1. Mg3WO6 [R-3], point defect Al_Mg: r2SCAN with HSE06 band edges PL FWHM (300 K, hole capture, initial charge 0) 0.69 eV
2. SrBi2O4 [R-3m], (0001) face, top layer BiO, then O: r2SCAN+rVV10 surface energy 0.15 J m⁻²
3. Th2S5 [Pbcn], point defect As_S, site 8d at 0.1 0.4 0.15, in the growth that favours it most: r2SCAN with HSE06 band edges (remark: further charges may be stable) energy of defect formation with the Fermi level at the gap centre 1.27 eV
4. BaZnP2O7 [P-1], point defect Zn_Ba: r2SCAN with HSE06 band edges PL FWHM (300 K, hole capture, initial charge -1) 0.78 eV
5. SrLaIr [P3m1]: r2SCAN+rVV10 volume per atom 35.5 Å^3/atom
6. K4CdCl6 [R-3c], (01-12) surface, ending in half a plane of K over Cl: r2SCAN+rVV10 energy separation of unfilled surface states below the conduction-band bottom 0.18 eV, direction-averaged surface stress (tensile positive) 0.2 N/m
7. Cs2H2SiP4O14 [P-1], (001) face, top layer O, then Cs, from the bulk band edges: DFT-HSE06 ionization potential (IP) 7.71 eV
8. wurtzite AlN [P63mc], Be on Al's site next to Li on Al's site: DFT-r2SCAN lowest energy found at a separation of 4.37 Å relative to the nearest-neighbor pair (charge state -3) -0.40 eV
9. polar orthorhombic ZrO2, point defect Sn_Zr: r2SCAN with HSE06 band edges (remark: further charges may be stable) ZPL for capture of a valence-band hole (initial charge state -2) 4.12 eV, lattice reorganization energy λ (h⁺ capture, initial q = -2) 1.06 eV, mean energy of the phonons coupled to hole capture by a centre of charge -2 61 meV, lower bound on the Huang–Rhys factor S for hole capture in charge state -2 17.4, classical energy barrier for hole capture by multiphonon emission at charge -2 2.19 eV, luminescence peak if a centre of charge -2 captures a hole radiatively 3.06 eV
10. diamond-cubic Ge, diffusion of interstitial gold, charge state +1: DFT-r2SCAN 3D migration energy barrier Em 0.25 eV
11. Al11O15N [P1], Mg on Al's site, site 1a at 0.53 0.0 0.48: r2SCAN with HSE06 band edges PL band width W(300 K) for electron capture by the 0 state 0.83 eV
12. ordered Hf0.5Zr0.5O2 [Pc], F_O–Vac_Hf pair, an ordered alloy: DFT-HSE06 (remark: F_O–v_Hf can rearrange into a lower defect; shallow levels aren't counted) lowest stable charge state q_min -3 e
13. BaMg2FeH8 [P-3m1], (10-11) face, top layer a half layer of Ba, then 2 H, from the bulk band edges: DFT-HSE06 electron affinity χ 0.40 eV
14. Sb16Se21S3 [P-1], Se vacancy, site 2i at 0.39 0.7 0.71: DD-RSH-CAM (remark: further charges may be stable) (0/+2) charge transition level above the VBM 0.89 eV, (0/+2) charge transition level below the CBM 0.54 eV
15. zincite (ZnO), Cl_O–Vac_Zn pair: DFT-HSE06 binding energy Eb (EF at the VBM, energy released on pairing) 0.96 eV, binding energy Eb (EF at midgap, energy released on pairing) 1.95 eV, binding energy Eb (EF at the CBM, energy released on pairing) 1.95 eV, binding energy Eb (neutral defects, energy released on pairing) 3.42 eV
16. L10 FePd, (100) face, top layer a half layer of Fe, then Pd: DFT-r2SCAN on-site magnetic moment μ of the outermost Fe atoms 3.25 μ_B, on-site magnetic moment μ of the outermost Pd atoms 0.37 μ_B